Task: estimate the DFT (r2SCAN) result for a (101̄0) surface slab of CrFe₂ (approx. thickness: 10 Å, orientation: {211} (parent cubic basis)) (remark: doubtful).
Answer: total magnetic moment per atom 1.39 μB/atom

Task: estimate the DFT (PBE) result for MgCoTi₂O₆ (R3, No. 146).
Answer: total magnetic moment per atom 0.30 μB/atom

Task: estimate the rSCAN result for wurtzite-stannite Cu₂MnSiS₄.
Answer: total magnetic moment per atom 0.62 μB/atom

Q: What does DFT (PBEsol) give for the (101̄0) MnFe₂ surface (P3̄m1, No. 164) (6.8 Å thick)?
A: The total magnetic moment per atom is 2.01 μB/atom.